DFT results

- nickel monoaluminide (NiAl) [Pm-3m], Ga replacing Al: DFT-r2SCAN Bader charge on Ga 0.18 e, local magnetic moment on Ga 0.0 Bohr magnetons, V_rel 0.3 Å³, shortest Ga-Ni interatomic distance 2.48 angstrom, shortest Ga-Al interatomic distance 2.87 angstrom
- gaseous Ir(hfac)(C2H4), name: (ethylene)(hexafluoroacetylacetonato)iridium: ωB97M-V//ωB97X-D3(BJ) (remark: not checked against measurements) first vertical ionization energy 7.77 eV, adiabatic IP 7.66 eV, vertical electron affinity 1.36 eV, adiabatic electron affinity 1.93 eV, vertical detachment energy of the anion 2.23 eV
- SiH4(a) → SiH3(a) + H(a) on the Mo(110) facet: optB88-vdW//rev-vdW-DF2 (remark: not checked against measurements) ΔE_rxn (species adsorbed separately) -0.36 eV
- molybdenum substituted on the Al sublattice at the symmetric (101)[010] tilt grain boundary in θ-CuAl2, number of solute atoms per unit GB area = 1.08 nm⁻²: DFT-PBEsol (remark: not checked against measurements; a lower structure of the clean boundary exists) segregation energy from the same sort of site in bulk CuAl2 (negative if bound) at the most stable site -0.22 eV
- RhNiP [P-62m], r2SCAN-relaxed structure: DFT-HSE06 vF (Fermi-surface average) 4.44 ×10⁵ m/s
- alpha-alumina [R-3c], interstitial Cl diffusion, path: the lowest for long-range travel, charge +1: DFT-PBEsol (remark: a rival form or path lies close; not checked against measurements) ΔP_min, lowest principal value of the transition-state elastic dipole tensor less the orientational average of the ground-state one (P > 0 for expansion) -15.6 eV, second-largest eigenvalue of the migration dipole tensor P_sad − ⟨Pgs⟩, ground state averaged over its orientations, positive sign for dilation -2.6 eV, ΔP_max, largest principal elastic dipole of the transition state after subtracting the orientation-averaged ground-state dipole (positive for dilatation of the crystal) 11.3 eV
- surface-bound NH3 on the mixed Ru/Si-terminated (110) plane of RuSi with the CsCl crystal structure, supercell area of 0.97 nm²: rev-vdW-DF2 work function at a coverage of 4.1 per nm² 2.72 eV, average Bader charge per adsorbate at a coverage of 4.1 nm⁻² 0.04 e, work function at a coverage of 5.1 per nm² 2.55 eV, average Bader charge per adsorbate at a coverage of 5.1 nm⁻² 0.01 e, work function at a coverage of 6.2 per nm² 2.55 eV, average Bader charge per adsorbate at a coverage of 6.2 nm⁻² -0.02 e
- outward diffusion of C at the Ir(100) surface, 1.7 C atoms/nm², from its most stable site up to 2.15 Å deep to that on the surface: r²SCAN+rVV10 on rescaled rev-vdW-DF2 geometries (remark: the real surface reconstructs, unlike this one) ZPE-uncorrected overall barrier 0.07 eV
- gas-phase reaction As(OiPr)3 → AsH(OiPr)2 + Me2CO: CCSD(T)//PBE0-D3(BJ) (remark: not checked against measurements) heat of reaction at 298 K (ΔH, negative if exothermic) 97.6 kJ mol⁻¹
- CaF2 [Fm-3m], Si on F's site: DD-RSH-CAM nearest-neighbour Si–F distance, charge state +5 1.65 angstrom, off-center displacement of Si (charge state +5) 1.76 angstrom, nearest-neighbour Si–F distance, charge state +3 1.67 angstrom, off-center displacement of Si (charge state +3) 2.08 angstrom, nearest-neighbour Si–F distance, charge state +2 1.70 angstrom, off-center displacement of Si (charge state +2) 1.79 angstrom
- Mo(HBr)(NH) adsorbed on Mo/N-terminated β-Mo2N(001): RPBE//rev-vdW-DF2 (remark: the same calculation in rev-vdW-DF2 missed its lab check) ΔEf [Mo(s), HBr(g), NH3(g), H2(g) reference] 1.32 eV
- amorphous Ta2O5 with 4.7 OH/nm², reaction MoCl5 → MoCl4* + Cl* at a full inhibitor layer of acetylacetone (enol) (bound by Hacac + OH* → C5H7O2* + H2O; 3.1 per nm²), less one molecule per cell,, surface cell area 1.27 nm²: r²SCAN+rVV10 (remark: not checked against measurements; a product has no bond to the surface, and might desorb; one patch of a glass that a learned potential made; other bonds change too; the reference layer relaxed to a lower form; the slab has a lower form) reaction energy to the adsorbed products, relative to the separated reactants -2.06 eV
- aqueous reaction of H3PO4 with Si(OH)3–NHSiF3 (a molecular model of silicon nitride) to cleave the Si–N linkage, microsolvated by 3 extra waters, 1 mol/L etchant, associative route: PBE0-D3(BJ)/SMD//B3LYP-D4 (remark: this method missed its lab check; ωB97M-V's Si-N barriers are far below those from measured etch rates) largest free energy barrier at 25 °C measured from the reactants or any preceding minimum 61.7 kJ mol⁻¹, base-10 logarithm of the per-bond Eyring rate in s⁻¹ at 25 °C and an etchant concentration of 1 mol L⁻¹ 2.0
- interstitial K in amorphous MgSiO3, in the +1 charge state, mean over the most stable site of each cell: DFT-r2SCAN (remark: this method missed its lab check; a learned potential made the glass) d_min(K–X), X = any neighbouring atom 2.54 angstrom
- B- and P-doped silica glass with B:P:Si = 3:2:14 (simulated as Si28B6P4O75), one Ne atom, at one cell's bottleneck, in a ring of 5 Si, 1 B, 1 P and 7 O atoms, centred 2.25 Å from the nearest atom of the undisturbed glass, closest contact Ne to B 2.47 Å: r²SCAN+rVV10 (remark: not checked against measurements; the glass is a bond-switching model) bottleneck energy of the easiest permeation path through the glass, relative to the permeant in vacuum 0.18 eV, diffusion activation energy ED (maximum along the most favourable pathway through the glass, measured from the most stable site) 0.34 eV, zero-point energy correction to the permeation barrier 0.02 eV
- defect complex V_O + 2 H near the heterointerface of an amorphous HfO2 film on amorphous In2O3, 0.6 Å into the a-In2O3 from interface 1: DFT-r2SCAN (remark: one site in one model; shallow levels aren't counted; the passivant doesn't stay bonded at the defect; includes a wider rearrangement of the stack) q for E_VBM ≤ EF ≤ E_CBM in a-In2O3 4 e